Calculated properties

Q: What does DFT (r2SCAN) give for Ni3Ti-type TiPd3?
A: The bulk modulus is 198 GPa.

Q: What does DFT (r2SCAN) give for Cu1 S2 V1 (R3m, no. 160)?
A: The bulk modulus is 92 GPa.

Q: What does r2SCAN+rVV10 give for Cd5Te4S (R3m)?
A: The bulk modulus is 45 GPa.

Q: What does DFT (r2SCAN) give for Ca3 La1 Mg4 (P4/mmm, no. 123)?
A: The bulk modulus is 28 GPa.

Task: estimate the DFT (r2SCAN) result for CaMnIn4S8 (R3m).
Answer: bulk modulus 67 GPa

Q: What does DFT (r2SCAN) give for SrMg2GeSi (I4mm)?
A: The bulk modulus is 54 GPa.

Q: What does DFT (r2SCAN) give for Eu2 Fe2 Li1 N3 (C2/c, no. 15)?
A: The bulk modulus is 86 GPa.

Q: What does DFT (r2SCAN) give for Bi1 Mg2 O6 Sc1 (R3, no. 146)?
A: The bulk modulus is 153 GPa.

Q: What does DFT (r2SCAN) give for Ge2 Rh2 Y1 (P4/nmm, no. 129)?
A: The bulk modulus is 153 GPa.

Task: estimate the DFT (r2SCAN) result for Rh3 Si2 Sr1 (P6/mmm, no. 191).
Answer: bulk modulus 158 GPa

Task: estimate the DFT (r2SCAN) result for Al1 Ba1 Si2 Zn1 (I-4m2, no. 119).
Answer: bulk modulus 65 GPa

Task: estimate the DFT (r2SCAN) result for As2 Pt2 Sr1 Y1 (P6_3/mmc, no. 194).
Answer: bulk modulus 96 GPa

Task: estimate the DFT (r2SCAN) result for CaMgSn6 (P4/mmm).
Answer: bulk modulus 50 GPa

Task: estimate the DFT (r2SCAN) result for Au1 In1 Ni1 Pd1 (Pmmm, no. 47).
Answer: bulk modulus 159 GPa

Task: estimate the r2SCAN+rVV10 result for Mo1 O12 Te3 Y2 (Pnma, no. 62).
Answer: bulk modulus 66 GPa

Q: What does r2SCAN+U give for Cr1 N1 O5 Ta2 (Pmn2_1, no. 31)?
A: The bulk modulus is 239 GPa.

Task: estimate the DFT (r2SCAN) result for Y2Pt4P3 (I-4m2).
Answer: bulk modulus 161 GPa

Task: estimate the DFT (r2SCAN) result for Hf2 In3 Mg1 (Cmmm, no. 65).
Answer: bulk modulus 90 GPa

Q: What does DFT (r2SCAN) give for La2GaAl7 (P-4m2)?
A: The bulk modulus is 71 GPa.

Q: What does DFT (r2SCAN) give for Ba2 Cu1 Si3 (Fmmm, no. 69)?
A: The bulk modulus is 59 GPa.

Q: What does DFT (r2SCAN) give for Ag1 Au6 Ca3 Ge4 (Imm2, no. 44)?
A: The bulk modulus is 88 GPa.

Task: estimate the DFT (r2SCAN) result for Cu2 Fe1 S4 Si1 (I-42m, no. 121).
Answer: bulk modulus 87 GPa

Task: estimate the DFT (r2SCAN) result for Sn1 V3 (Cmcm, no. 63).
Answer: bulk modulus 116 GPa

Q: What does DFT (r2SCAN) give for Ag1 Bi1 Pt1 (F-43m, no. 216)?
A: The bulk modulus is 102 GPa.

Task: estimate the DFT (r2SCAN) result for Ga5 Mg2 Zn1 (Pbam, no. 55).
Answer: bulk modulus 61 GPa

Q: What does DFT (r2SCAN) give for GeAs2O7 (P-1)?
A: The bulk modulus is 73 GPa.

Q: What does DFT (r2SCAN) give for Fe1 In2 Y6 (P-62m, no. 189)?
A: The bulk modulus is 54 GPa.

Task: estimate the r2SCAN+rVV10 result for Pd3 S8 V2 (P-3m1, no. 164).
Answer: bulk modulus 21 GPa

Q: What does DFT (r2SCAN) give for Ag1 O6 Ta1 W1 (R3, no. 146)?
A: The bulk modulus is 140 GPa.

Q: What does DFT (r2SCAN) give for Ca2 Y1 Zn3 (P4/mmm, no. 123)?
A: The bulk modulus is 44 GPa.

Task: estimate the DFT (r2SCAN) result for La2MgZnS5 (Cmc21).
Answer: bulk modulus 76 GPa

Q: What does DFT (r2SCAN) give for Nb7Ru (I4/mmm)?
A: The bulk modulus is 194 GPa.